DFT results

crystal	symmetry	case	functional	remark	work function [eV]
Ta3Si	I-4	(110) surface, 14.4 Å film	r²SCAN	-	3.8
(110) tetragonal intermetallic HfNi8 surface	I4/mmm, no. 139	10.7-Å-thick slab	GGA-PBEsol	-	4.9
tetragonal cobalt germanide (Co2Ge)	P4/nmm, no. 129	(001) facet, 11.7-Å-thick slab	GGA-PBEsol	-	4.6
Ir4Al	I4/m	(101) surface, 9.7 Å film	r2SCAN+SOC	-	4.9
Co2Ni7	-	(11-20) film, about 8 Å thick ({211} on the underlying cubic axes)	HSE	doubtful	4.2
(10-10) hexagonal intermetallic CoV surface	P63/mmc, no. 194	8.1-Å-thick slab	r²SCAN	doubtful	4.3
gold tin antimonide (Au3Sn2Sb)	-	thin film exposing the (110) face, slab thickness of about 13 Å, indexed in the ordered cell, Sn atoms nearest the surface replaced with Si	GGA-PBEsol	-	4.9
(10-10) trigonal intermetallic Zr2Ni4InGa surface	P-3m1, no. 164	10.8-Å-thick slab	GGA-PBEsol	-	3.9
(110) cubic intermetallic BaMg3 surface	Fm-3m, no. 225	11.0-Å-thick slab	GGA-PBEsol	-	2.7
RhPt4Al5	P4/m	(110) surface, 19.1 Å film	HSE	-	4.4
(010) monoclinic intermetallic Sr8RhAu2 surface	C2/m, no. 12	9.6-Å-thick slab	rev-vdW-DF2	-	2.7
tetragonal zirconium titanium silicide (ZrTiSi)	I4/mmm, no. 139	(001) facet, 14.7-Å-thick slab	r²SCAN	-	3.2
(100) orthorhombic Ca2 F1 P1 surface	Pmmn, no. 59	9.6-Å-thick slab	optB88-vdW	-	2.4
monoclinic thallium indium selenide (TlInSe)	C2/m, no. 12	(100) facet, 16.2-Å-thick slab	GGA-PBEsol	-	3.5
CoPd	-	(0001) film, about 8 Å thick ({111} on the underlying cubic axes), with Ru for the outermost Pd	GGA-PBEsol	-	5.3
Nb5Bi	Cmmm	(100) surface, 4.6 Å film	r²SCAN	-	4.3